Simulation summary

Within optB88-vdW, LiCuH in P4/mmm is found to have a density of states within about 0.2 eV of the Fermi level of 0.229 states/eV per atom, a mean Fermi velocity of 8.196 10⁵ m/s, a Drude plasma energy (mean over directions) of 6.826 eV, a Drude plasma energy (in the basal plane) of 7.218 eV, a Drude plasma energy (along c) of 5.964 eV and a resistivity times mean free path, ρλ (mean over directions) of 9.244 10⁻¹⁶ Ω m².